Calculated properties

Calculations on ordered SnS0.4Se0.2Te0.4 (C2/m) with HISS yield a volume of 27.8 Å³/atom. With PET-OMAD-S (machine-learned potential), we obtain for SrAuCuSi2 (I-4m2) a lowest optical phonon at the zone centre (negative if imaginary) of 68.99 cm⁻¹. With LDA, we obtain for LaBiAl2O6 (Imm2) (remark: doubtful: this method may have relaxed the cell to another structure than the given one) a mean electron effective mass of 0.31 m_e. With PBEsol, we obtain for TiV2RuN2 (Imm2) a longitudinal speed of sound in a polycrystal of 7.396 km/s, a transverse speed of sound in a polycrystal of 4.032 km/s and an elastic Debye temperature of 605.8 K. Calculations on TaMoZn4 (F-43m) (in the ZrMoZn4 lattice) with rMS-RPBEl yield a density of states within about 0.2 eV of the Fermi level of 0.425 states/eV per atom. With r²SCAN, we obtain for Lu4N2TeSSe (Cm) a mean electron effective mass of 0.56 m_e. With PBEsol+D3(BJ), we obtain for zinc-blende BeSe (F-43m) (at 5 GPa) a calculated smallest direct gap of 4.855 eV. When BeSe (zincblende, F-43m) at ambient pressure is measured, the smallest direct gap is 5.5 eV (direct gap at zone centre). With LDA, we obtain for InGa5As6 (Pmm2) (remark: doubtful: it includes the strain energy of another functional's geometry) a formation energy of -0.30 eV/atom. With PBEsol, we obtain for Ag4S3O3 (P1) (at p = 2.5 GPa) a volume of 15.3 Å³/atom. With HSE06, we obtain for Mg2AgInSe4 (I-42m) (biaxial ε∥ = -1.5%, (100) plane) a calculated smallest direct gap of 2.167 eV, an energy relative to the unstrained cell of 1.747 meV/atom and a mean in-plane stress, positive in tension of -0.690 GPa. Calculations on Ru3Rh2Al5 (P2/m) with r2SCAN+rVV10 yield a formation energy of -0.92 eV/atom. Calculations on InBiTe2 (R3m) with PBEsol (remark: without LO-TO splitting) yield a highest zone-center phonon frequency of 117 cm-1. Calculations on Sr2MgCu (P4mm) with PET-OMAD-S (machine-learned potential) yield a volume of 30.4 Å³/atom. Calculations on Ca6ZrSe8 (Fm-3m) (biaxial ε∥ = +2.4%, (111) plane) with PBEsol yield a static dielectric constant of 14.6. With M06-SX, we obtain for RhIn2 (Fm-3m) a mean Fermi velocity of 12.31 10⁵ m/s. Calculations on Mg2Al3GaO8 (Cm) with WC (remark: doubtful: it includes the strain energy of another functional's geometry) yield a formation energy of -2.81 eV/atom.